Calculated properties

PBEsol run on TiNb2CN2 (P3m1) finished: lowest optical-branch frequency at the BZ center (negative for an imaginary mode) = 140.6 cm^-1
r2SCAN run on AlTaO4 (F-43m), on the lattice of GaTaO4 finished: lowest optical-branch frequency at the BZ center (negative for an imaginary mode) = 139.2 cm^-1, ε∞ (isotropic average) = 2.138, zero-frequency electronic refractive index (directional average) = 1.462, optical birefringence (extraordinary minus ordinary) = 0.000
r²SCAN+D3(BJ) run on InSbSe3 (Cmc2_1, No. 36), -1.5% uniaxial strain parallel to [100] finished: lowest optical-branch frequency at the BZ center (negative for an imaginary mode) = 30.05 cm^-1
vdW-DF-C09 run on C (R-3m, No. 166) finished: lowest optical-branch frequency at the BZ center (negative for an imaginary mode) = 24.47 cm^-1
PET-OMat-S (machine-learned potential) run on PtPdAgAl (P4mm) finished: lowest optical-branch frequency at the BZ center (negative for an imaginary mode) = 78.52 cm^-1
PBEsol run on HgCd4STe4 (R3m), +1.6% biaxial strain in the (0001) plane finished: lowest optical-branch frequency at the BZ center (negative for an imaginary mode) = 18.28 cm^-1
PET-OMat-S (machine-learned potential) run on Al3NAs2 (P3m1, No. 156) finished: lowest optical-branch frequency at the BZ center (negative for an imaginary mode) = 61.23 cm^-1
HISS run on Rb2GaH5 (I4mm, No. 107) finished: lowest optical-branch frequency at the BZ center (negative for an imaginary mode) = -376.1 cm^-1
HSE06 run on Ag3AuSn2 (P-3m1, No. 164) finished: lowest optical-branch frequency at the BZ center (negative for an imaginary mode) = 24.74 cm^-1
r2SCAN run on SrS2 (I4/mcm, No. 140) finished: lowest optical-branch frequency at the BZ center (negative for an imaginary mode) = 86.43 cm^-1, average lattice thermal conductivity at 300 K = 4.837 W/m-K, lattice thermal conductivity κ⊥ (normal to c) at 300 K = 4.990 W/m-K, c-axis phonon thermal conductivity κph at T = 300 K = 4.531 W/m-K, orientation-averaged phonon thermal conductivity at 300 K for isotopically pure material = 4.869 W/m-K
MACE-MPA-0 (machine-learned potential) run on MnNi7 (Fm-3m, No. 225), (001) biaxial strain, ε∥ = -2.25%, ε⊥ = 0 finished: lowest optical-branch frequency at the BZ center (negative for an imaginary mode) = 131.2 cm^-1
HSE06 run on ordered Ba0.5Sr0.25Ca0.25S (P2/m, No. 10) finished: lowest optical-branch frequency at the BZ center (negative for an imaginary mode) = 69.43 cm^-1